{"compound": "bare Pt(111)", "system": "reaction [C2H4O]H* + HfCl4 → [C2H4O]HfCl3* + HCl at a full inhibitor layer of ethanol (bound by EtOH → C2H5O* + ½ H2; 4.2 per nm²), 1.67 nm² cell", "method": "rev-vdW-DF2//r2SCAN+rVV10", "remark": "not checked against measurements; the reference layer relaxed to a lower form", "energy of the separated products relative to the separated reactants [eV]": -0.14}
{"compound": "the reaction CHCHC(O)CHC* + O* → CCHC(O)CHC* + OH* on Ru(0001)", "method": "optB88-vdW//rev-vdW-DF2", "remark": "the same calculation in rev-vdW-DF2 missed its lab check", "Ea relative to separately adsorbed reactants [eV]": 1.53}
{"compound": "bare RuAl(110)", "system": "surface Ru atom (bonded to 6 Al and 4 Ru, and to Al of the adsorbate; level with the adsorbate-free surface's top heavy atom) beside reacted AlMe2Cl (split into C2H6Al (on Ru) and Cl (on Al and Ru)), coverage 1.00 per nm²", "method": "r2SCAN on r2SCAN+rVV10 geometries", "remark": "other products may be lower", "net Bader charge of the ruthenium atom in the ground state [e]": -2.23, "Bader charge on Ru in the core-hole state, including the charge of the hole [e]": -1.96}
{"compound": "BaPd4B", "space_group": "Pnma", "system": "axes b < a < c", "method": "r²SCAN", "cell parameter a [angstrom]": 6.139, "b-axis lattice constant [angstrom]": 5.643, "unit-cell parameter c [angstrom]": 12.065}
{"compound": "amorphous InGaZnO4 (cooled at 3 K/ps)", "system": "Zn atom (bonded to 4 O; 3.64 Å from the defect) at an O vacancy (charge 0; the missing O was bonded to 2 Ga and 1 Zn; nearest metals Zn at 1.4 Å, Ga at 1.6 Å, Ga at 2.6 Å, Ga at 3.2 Å and Zn at 3.5 Å)", "method": "r²SCAN", "remark": "not checked against measurements; a learned potential made the glass; with the core hole its sign may differ", "ΔEB(Zn 1s, initial state) with respect to the pristine-film Zn average [eV]": -0.22, "defect-induced initial-state shift in the Zn 1s binding energy of the same atom [eV]": -0.21}
{"compound": "amorphous SiO2 surface bearing 4.1 OH groups per nm²", "system": "reaction O-H* + Ru(cymene)(chd) → O-Ru(cymene)(chd·H)* (Ru(cymene)(chd) = (1,3-cyclohexadiene)(p-cymene)ruthenium), 1.45 nm² cell", "method": "ωB97M-V//r2SCAN+rVV10", "remark": "r2SCAN+rVV10 missed its lab check on barriers; a lower path may exist; one patch of a glass that a learned potential made; the saddle may be that of another motion; the slab has a lower form", "ΔE‡ (from the adsorbed state) [eV]": 0.65, "apparent activation energy relative to the separated reactants [eV]": -0.75}
{"compound": "gas-phase DEA channel Rh(CO)2(NO) + e⁻ → Rh(CO)2 + NO⁻", "method": "CCSD(T)//ωB97X-D3(BJ)", "remark": "not checked against measurements; some of this molecule's thresholds have a large triples correction", "thermodynamic threshold (T = 0 K) [eV]": 2.09}
{"compound": "the gas-phase dissociative ionization e⁻ + Se(SiMe3)F → Se(SiMe3) + F⁺ + 2 e⁻", "method": "PBE0-D3(BJ)//ωB97X-D3(BJ)", "remark": "not checked against measurements", "thermodynamic threshold (T = 0 K) [eV]": 20.67}
{"compound": "gaseous MoO2Cl(OMe)", "system": "name: chloro(methoxo)dioxomolybdenum", "method": "ωB97X-D3(BJ)", "shortest central atom–ligand distance d(Mo–O) [angstrom]": 1.667, "center-to-ligand d_max(Mo–O) [angstrom]": 1.839, "d(Mo–Cl) [angstrom]": 2.262, "narrowest Cl–Mo–O angle [degrees]": 109, "maximum bond angle θ(Cl-Mo-O) [degrees]": 110, "smallest oxygen–molybdenum–oxygen angle [degrees]": 109}
{"compound": "isolated boron adatom on an unsupported 2H-MoS2 monolayer", "method": "r2SCAN+rVV10", "remark": "the same atoms are lower as another defect; such values missed their lab check", "(+/0) CTL above the VBM [eV]": 0.89, "donor ionization energy (+/0) [eV]": 0.87, "Fermi-level position of the +1/0 charge-state transition, with the vacuum level as zero [eV]": -5.27, "acceptor ionization energy (0/-) [eV]": 1.85, "(0/-) CTL below the CBM [eV]": -0.09, "Fermi-level position of the 0/-1 charge-state transition, with the vacuum level as zero [eV]": -4.31}
{"compound": "Si", "system": "vanadium at an interstitial site, in its lowest form at each charge", "method": "r²SCAN", "diagonal component of the isotropic elastic dipole tensor, P11 = P22 = P33 (charge state +2, EF at VBM, positive for lattice expansion) [eV]": 4.6}
{"compound": "CHF2CH2(g) dissociating to CHF2(g) and CH2(g)", "system": "parent molecule: 2,2-difluoroethyl radical", "method": "r2SCAN-D4//ωB97X-D3(BJ)", "remark": "not checked against measurements", "bond dissociation energy at 0 K [eV]": 4.16}
{"compound": "free pair of neutral hydrogen and phosphorus atoms", "system": "lowest electronic state found, relative to the separate atoms", "method": "scalar-relativistic LDA", "remark": "not checked against measurements", "pair interaction energy at an interatomic distance of 0.25 Å [eV]": 252.0, "pair interaction energy at an interatomic distance of 0.3 Å [eV]": 178.0, "pair interaction energy at an interatomic distance of 0.35 Å [eV]": 131.6, "pair interaction energy at an interatomic distance of 0.4 Å [eV]": 99.93, "pair interaction energy at an interatomic distance of 0.45 Å [eV]": 76.77, "pair interaction energy at an interatomic distance of 0.5 Å [eV]": 59.08}
{"compound": "aqueous cleavage of the Sb-O bond of Sb(OH)2-OSb(OH)2 (a cluster model of the native oxide of a III-V compound of Sb) by OH⁻", "system": "3 further explicit waters, etchant at 1 mol/L, an alternative to the lowest path found, associative path", "method": "LC-ωPBE-D3(BJ)/SMD//B3LYP-D4", "remark": "this method missed its lab check", "largest free energy barrier at 25 °C measured from the reactants or any preceding minimum [kJ/mol]": 32.3}
{"compound": "electron-induced heterolytic cleavage TiH2 → TiH⁺ + H⁻ in the gas phase", "method": "PBE0-D3(BJ)//ωB97X-D3(BJ)", "remark": "not checked against measurements", "thermodynamic threshold (T = 0 K) [eV]": 8.66}
{"compound": "Ta on Mo's site beside an adatom of H in free-standing monolayer 2H-MoTe2", "method": "dielectric-dependent range-separated hybrid r2SCAN", "remark": "the same atoms are lower as another defect; such values missed their lab check", "(+/0) CTL above the VBM [eV]": 0.10, "donor ionization energy (+/0) [eV]": 1.80, "Fermi-level position of the +1/0 charge-state transition, with the vacuum level as zero [eV]": -5.30}
{"compound": "gaseous (SiCl3)2O", "system": "name: hexachlorodisiloxane", "method": "ωB97M-V//ωB97X-D3(BJ)", "vertical ionization potential [eV]": 11.81, "adiabatic ionization energy (AIE) [eV]": 10.88, "adiabatic electron affinity EA_ad [eV]": 0.73}
{"compound": "ZnTe", "space_group": "F-43m", "system": "Au on Zn's site, with the pure elements as reservoirs", "method": "HSE", "remark": "not checked against measurements", "formation energy ΔEf with the Fermi level at the center of the bandgap [eV]": 1.15, "defect charge state q (EF at midgap) [e]": -1, "defect formation energy ΔHD,q (q = 0, EF = EV) [eV]": 1.90, "defect formation energy ΔHD,q (q = -1, EF = EV) [eV]": 2.31}
{"compound": "N2 adsorbed on Rh(111) precovered with 7.9 NH per nm²", "system": "1.01 nm² cell", "method": "rev-vdW-DF2", "shortest adsorbate-to-substrate N–Rh bond distance [angstrom]": 1.90, "adsorbate N–N bond length [angstrom]": 1.13}
{"compound": "Ga2O3 in the amorphous phase", "system": "Ga atom (with a share of the trapped electrons; neighbours O at 1.90, 1.90 and 1.93 Å; nearest metal Ga at 2.60 Å; 1.36 Å from the defect) at an O vacancy (charge 0; the missing O was bonded to 3 Ga; nearest metals Ga at 1.4 Å, Ga at 1.6 Å, Ga at 2.1 Å, Ga at 3.0 Å and Ga at 3.4 Å)", "method": "r²SCAN", "remark": "not checked against measurements; a learned potential made the glass; with the core hole its sign may differ", "ΔEB(Ga 1s, initial state) with respect to the pristine-film Ga average [eV]": 0.17, "defect-induced initial-state shift in the Ga 1s binding energy of the same atom [eV]": 0.12}
{"compound": "one Ni atom on free-standing monolayer 1H-TaS2 with one Ta vacancy", "system": "where it lands", "method": "rev-vdW-DF2", "remark": "the same calculation in r2SCAN+rVV10 missed its lab check", "d⊥ from the sheet mid-plane [angstrom]": 0.24}
{"compound": "clean Mo(110)", "system": "reaction SiMe2(C2H4CF3)(NMe2) → C7H15F3NSi* + H* (by C-H scission; SiMe2(C2H4CF3)(NMe2) = (dimethylamino)dimethyl(3,3,3-trifluoropropyl)silane), 1.12 nm² cell, gas at 10 Pa", "method": "transition-state theory on rev-vdW-DF2//r2SCAN+rVV10", "remark": "this method missed its lab check on sticking probabilities; assumes that the H is carried off", "log10 of net reaction events per site per second at 150 °C, disregarding competing reactions": 4.3, "log10 of net reaction events per site per second at 250 °C, disregarding competing reactions": 4.2, "log10 of net reaction events per site per second at 350 °C, disregarding competing reactions": 3.7, "log10 of net reaction events per site per second at 450 °C, disregarding competing reactions": 2.9}
{"compound": "sublimation 1/2 Ga2(C5H10N)2H4(s) → GaC5H12N(g) (C5H10N has SMILES C1CC[N-]CC1)", "system": "molecular crystal, space group P21/c, 2 formula units per primitive cell", "method": "rev-vdW-DF2", "remark": "this method missed its lab check on differences between like compounds; probably too high, as the crystal has no thermal expansion or disorder", "sublimation entropy ΔS_sub at 298 K and 1 bar [J/(mol K)]": 204}
{"compound": "orthorhombic Ni5Al3", "space_group": "Cmmm, orthorhombic", "system": "substitutional Al on the Ni sublattice paired with a single Ni vacancy, with the a axis shorter than b", "method": "r²SCAN", "remark": "not checked against measurements; a lower path may exist", "ΔVm along a [Å3]": 4.1, "effective attempt frequency ν* from the Vineyard formula, a direction [THz]": 20, "imaginary mode frequency at the transition state (absolute value), hop along a [THz]": 3.9}